InMgPt2 (Pmm2, No. 25)
functional: r²SCAN
calculated energy gap: 0.00 eV

Ag2ZnGa3 (C2/m)
functional: r²SCAN
number of electrons in occupied 4d states per Ag atom: 9.8
centroid of the occupied Ag 4d PDOS (EF = 0): -5.39 eV
number of electrons in occupied 3d states per Zn atom: 10
centroid of the occupied Zn 3d PDOS (EF = 0): -7.76 eV
number of electrons in occupied 4s states per Ga atom: 1.3
centroid of the occupied Ga 4s PDOS (EF = 0): -6.00 eV

CHf6O (C2/m, No. 12)
functional: r²SCAN
shear modulus μ: 56.6 GPa
tensile modulus: 151 GPa
Poisson ratio (ν): 0.33
ρ_calc: 12.9 g cm⁻³
bulk modulus of elasticity: 152 GPa
A^U: 2.8

CCo2InRu (P4/mmm, No. 123)
functional: r²SCAN
N_3d(EF) of Co in states/(eV·Co atom): 0.53
N_4d(EF) of Ru in states/(eV·Ru atom): 0.48
N_5s(EF) of In in states/(eV·In atom): 0.012
N_5p(EF) of In in states/(eV·In atom): 0.067
N_2p(EF) of C in states/(eV·C atom): 0.13